Simulation summary

formula	functional	remark	ΔH_rxn at 298 K [kJ mol⁻¹]
PtCl2(CO)2 + Cl2 → PtCl4(CO)2 (gas phase, oxidative addition)	PBE0-D3(BJ)//ωB97X-D3(BJ)	the same calculation in ωB97M-V missed its lab check on transition metals' reaction enthalpies; the path may end in a higher isomer of the product	-13.2